Computed values

Crystal  System  Method  Remark  C_Q(¹⁷O) [MHz]
low-density a-InGaZnO4 (ρ = 5.53 g/cm³)  O atom (bonded to 3 In and 1 Ga at 1.93 to 2.34 Å), defect-free, quenched sample 7  r2SCAN with semicore states  such values missed their lab check; a learned potential made the glass  -1.83
amorphous 4:1:1 indium-gallium-zinc oxide  O atom (bonded to 2 In and 1 Ga; to 2 In, 1 Ga and 1 Zn without the defect; 2.49 Å from the defect) at an O vacancy (charge +2; the missing O was bonded to 3 In and 1 Ga; nearest metals Ga at 1.6 Å, In at 2.1 Å, In at 2.5 Å, In at 2.8 Å and In at 3.3 Å)  LAK on r2SCAN geometries  such values missed their lab check; a learned potential made the glass  5.54